Formula, Symmetry, System, Method, Remark, Result
baddeleyite-type HfO₂, -, "Hg_{Hf}, charge -1, spin 1/2, about C1 symmetry, nucleus: Hf with 7 O at 2.01 to 2.32 Å, 4.65 Å from the atom with the most spin", HSE06, the isotropic part lacks core polarization, isotropic component of the ¹⁷⁷Hf hyperfine tensor 13.4 MHz; axial part (A∥ − A_iso)/2 of the ¹⁷⁷Hf hyperfine tensor 2.54 MHz
gas-phase ligand exchange PtH2(CH3)Cp + SiH4 → PtH3Cp + SiH3CH3, -, -, r²SCAN-D4//ωB97X-D3(BJ), not checked against measurements, enthalpy of reaction at 298 K -67.0 kJ mol⁻¹
hydroxyl-covered wurtzite-type ZnO(0001) bearing 5.6 bridge-bonded OH groups per square nanometer, -, "Mo atom (bonded to 6 C) of intact adsorbed Mo(CO)6, coverage 0.92 per nm²", r²SCAN ΔSCF on r²SCAN+rVV10 geometries, "its lab check passed, but had no case like this; the slab has an unscreened polarization field; the slab's own field lowers the top's lines by roughly 0.2 eV against the substrate's; its calibration, in a metal, may not carry over; a bond of the surface opens; less sure for a transition metal in a compound", "EB(Mo 3d5/2) (adsorbate-free surface E_vac = 0, calibrated to one experimental line) 231.05 eV"
(101)-oriented α-cristobalite SiO₂ with 4.9 single surface silanol groups per square nanometer, -, "etch step (*O)3SiF + H2O(g) → (*O)2SiF(OH) + *OH (H2O breaking the Si-O back bond; biaxially strained by -2%), 1.57 nm² cell", r²SCAN+rVV10, charges from the smooth valence density, Bader charge of the reacting Si atom at the transition state 3.26 e; Bader charge of the reacting H atom at the transition state 0.66 e
uncoated AlN(101̄0) substrate, -, "ordered monolayer of the amine C10H6F17N (R-NH2 → RNH2*, R = 1H,1H,2H,2H-perfluorodecyl), 3.24 molecules per nm², 1 per cell", rev-vdW-DF2, "protons moved, so the layer isn't quite the equation's product", "number of gauche torsions along the tails, Ng 0 per cell; average number of bonds to the surface 2 per molecule; average N–Al bond length (molecule–surface) 2.08 Å"
reaction Cu(hfac)(vtms)(g) + 8/3 NH3(g) → Cu(s) + vtms(g) + 3/2 C2H2(g) + 2 CO(g) + 4/3 N2(g) + 6 HF(g), -, "hfac: hexafluoroacetylacetonate, vtms: vinyltrimethylsilane, SiC5H12", optB88-vdW//rev-vdW-DF2, "this method missed its lab check, putting depositions too far uphill", "ΔE_elec of reaction 4.50 eV; free energy of reaction, ΔGr, at 200 °C and a partial pressure of 1 bar for each gas -2.26 eV; free energy of reaction, ΔGr, at 300 °C and a partial pressure of 1 bar for each gas -3.52 eV; free energy of reaction, ΔGr, at 400 °C and a partial pressure of 1 bar for each gas -4.79 eV"
pristine (0001) facet of β-phase Si₃N₄, -, "C atom (in C12H9Co2O6; bonded to O and Co, and to N of the surface; one of 2 alike) of reacted dicobalt hexacarbonyl tert-butylacetylene (split into C12H9Co2O6 (on N and Si) and H (on N)), coverage 0.67 per nm²", HSE06 ΔSCF on r²SCAN+rVV10 geometries, "not checked against measurements; the surface is metastable, as it has a lower form; other products may be lower; less sure, as electrons probably drifted into a level that the hole pulls down", "core-level C 1s binding-energy shift (relative to C bonded to O and Co in gaseous CCTBA, a mean over 6 such atoms) -0.95 eV"
Ti in place of Mo at the CSL interface of tetragonal MoSi₂(110) with β-Si₃N₄(0001), -, "one solute atom per 0.53 nm², matched at 3:1 surface cells, rotated by 29.9°, Si3N4 strained by 3.1% and 2.8%", RPBE, "not checked against measurements; an idealized interface, with no sites tried inside the Si3N4", "E_seg,min (from a substitutional site in bulk MoSi₂, negative if bound) -0.39 eV"
reaction TiCl₄(g) + 8 SiH₃Cl(g) → TiSi₂(s) + 6 SiH₂Cl₂(g) + 6 H₂(g), -, -, ωB97M-V with measured sublimation enthalpies and rev-vdW-DF2's formation energy of the solid, this method missed its lab check, heat of reaction at 298 K (ΔH) -1.85 eV
monoclinic Ga₂O₃, -, "Cl_{O}–Li_{Ga} pair, charge +1, spin 1, on the Ga site with 4 O at a mean 1.84 Å and the O site with 3 Ga at a mean 1.91 Å, about Cs symmetry, nucleus: Cl with 1 Li at 2.24 Å and 2 Ga at 2.35 Å, part of the defect, 3.01 Å from the atom with the most spin", HSE06, the isotropic part lacks core polarization; in a test radical the isotropic part was over 25% off the all-electron value, ³⁵Cl A-tensor eigenvalue with the smallest absolute value 0.62 MHz; ³⁵Cl principal hyperfine coupling constant of intermediate magnitude -0.92 MHz; largest-magnitude principal value of the ³⁵Cl hyperfine tensor 5.23 MHz
interstitial O defect near the a-Al₂O₃/β-Ga₂O₃ interface with (2̄01) orientation, -, "3.1 Å into the amorphous Al2O3 from interface 1, bonded to 2 Al + 1 O at charge +2, bonded to 3 Al at charge -2", HSE06, one site in one model; its depth differs with its charge; this method missed its lab check, U_eff (q = +1) 1.11 eV; U_eff (q = 0) 1.12 eV; U_eff (q = -1) -0.74 eV
InAs (F-43m) with P on 1.56% of the As sites (2.8×10²⁰ cm⁻³), -, "periodic array of neutral dopants, at the undoped r2SCAN+rVV10 lattice, no spin-orbit coupling", r2SCAN, not checked against measurements, "v_doped/v_undoped (conduction band velocity, supercell folding corrected, at the filling level for one electron per dopant) 1; spectral weight of the unfolded conduction band at the hypothetical EF for n = N_dopant 100 %; site-projected CB weight on P (at the filling level for 1 electron/dopant) 0.8 %; projected weight of the undoped conduction band on the atom to be replaced, at the level one electron per dopant would reach 0.6 %"
a-InGaZnO (In:Ga:Zn = 5:1:3), -, "O atom (bonded to 2 In and 2 Zn; 2.87 Å from the defect) at an O vacancy (charge +2; the missing O was bonded to 3 In and 1 Zn; nearest metals Zn at 2.2 Å, In at 2.4 Å, In at 2.5 Å, In at 2.6 Å and In at 3.0 Å)", LAK on r²SCAN geometries, "such values missed their lab check; a learned potential made the glass; the sign means little, as η is near 1", ¹⁷O quadrupole coupling C_Q (eQV_zz/h) -2.04 MHz
Al vacancy near the Si₃N₄/polar-Al₀.₂₅Ga₀.₇₅N interfaces, -, "3.9 Å into the Al0.25Ga0.75N from interface 2, the N face, (000-1), of Al0.25Ga0.75N against Si3N4, at a site bonded to 4 N", HSE06, one site in one model; the defect moves or rebonds away from this site; this method missed its lab check, U_eff (q = +2) -0.16 eV; U_eff (q = +1) 0.12 eV
HfSiO4, I41/amd, "Si on Hf's site next to Y on Hf's site, charge -2, C1 symmetry", PBEsol at r²SCAN's lattice, -, mean separation of the defect's silicon atom from 3 neighbouring oxygen atoms 1.768 Å
bare (111)-oriented rhodium surface, -, "N atom (in C2H6N; bonded to 2 C, and to 2 Rh of the surface) of the adsorbed product of the step SiMe3(NMe2) → SiMe3* + NMe2*, coverage 1.01 per nm²", RPBE ΔSCF on r²SCAN+rVV10 geometries, "its lab check passed, but had no case like this; the product may have lower forms", N 1s core-level binding energy relative to EF (calibrated against one experimental peak) 398.46 eV
"polar orthorhombic (Pca21) ZrO2 with Al on 12.5% of the cation sites and compensating vacancies on 3.12% of the O sites, with the dopants clustered on neighbouring sites", -, "stress-free, Zr28Al4O62 cell", HSE06, not checked against measurements, mean optical dielectric constant 4.47
reaction Hf(N(CH3)2)2(NH3)(Cp)* → Hf(HN(CH3)2)(N(CH3)2)(NH2)(Cp)* on Hf/N-terminated HfN(100), -, -, RPBE//rev-vdW-DF2, a much lower path may exist; further bonds break past the saddle, "ETS − EIS, with the adsorbed reactant as initial state 1.12 eV"
Si on C's site near the interface of nitrided SiO2 on the polar faces of 4H-SiC, -, "0.7 Å into the 4H-SiC from interface 1, the Si face, (0001), of 4H-SiC against nitrided SiO2, at a site bonded to 4 Si", TASK, one site in one model; one charge is only metastable; includes a wider rearrangement of the stack; its rebonding leaves an atom further out short of a bond; the same calculation in HSE06 missed its lab check, thermodynamic charge-state transition energy (+3/+2) measured from the valence band top of 4H-SiC -1.78 eV
"Hf₀.₅Zr₀.₅O₂:Ga (Pca2₁, 12.5% cation-site substitution, 3.12% of O sites vacant for charge balance)", -, "clamped to the polar phase's (111) plane at +2% biaxial strain, in its own lowest orientation, one quasi-random Hf14Zr14Ga4O62 cell", LDA, not checked against measurements; the polar phase is strongly distorted; the best-oriented polar phase is strongly distorted, ΔE relative to the polar Pca2_1 film -1.6 meV per formula unit
"hydroxylated monoclinic ZrO2(-111), with 4.5 bridging OH per nm²", -, "band of the torsion of OH bonded to Zr (mixed with the bend of OH bonded to Hf and Zr; one mode per cell) at the reacting site after the step O-HfCl3* + H2O → O-HfCl2(OH)* + HCl (earlier: HfCl4 binds at O-H and loses Cl as HCl), 1.3 nm² cell", r²SCAN+rVV10, not checked against measurements; the product may have lower forms, "integrated IR absorption intensity per cell, polarised along the surface normal 0.5 km/mol"
elementary step AlCl₃* → AlCl₂* + Cl* on the Al/Sc-terminated Al₃Sc(111) surface precovered by 2.5 acac nm⁻², -, "2.03 nm² cell, acac: acetylacetonate", harmonic transition-state theory on optB88-vdW//rev-vdW-DF2, "the same calculation in rev-vdW-DF2 missed its lab check on clean surfaces' barriers; the barrier may be too high, as the path starts above the reactants' lowest state; may be too fast, as any rise to the separated fragments isn't counted", "log10 of the reactive uptake coefficient at 300 °C, excluding site blocking by the layer 0.0"
interstitial O in amorphous InGaZnO4 (cooled at 3 K/ps), -, "at a site where it rests at charge 0 as a peroxide ion, with O bonded to Zn at 2.08 Å, Ga at 2.20 Å, Zn at 2.21 Å, and O bonded to Ga at 1.93 Å, In at 2.20 Å", HSE06, "a learned potential made the glass; not checked against measurements, and a related check on crystals missed; a single hole may be bound too weakly; one site in one model; includes a lasting rearrangement of the glass", effective Hubbard correlation energy U of the defect -0.65 eV
O out-diffusion at the Al/Ir-terminated IrAl(110) surface, -, "the most weakly bound atom of an adsorbed layer of 5.9 O atoms/nm² (3 per cell), with the others left on the surface, from its most stable site up to 2.15 Å deep to that on the surface", r²SCAN+rVV10 on rescaled rev-vdW-DF2 geometries, "not checked against measurements; metastable, as a structure with another adatom moved lies lower; the saddle leads to a state with another adatom moved", zero-point-exclusive overall barrier height 0.10 eV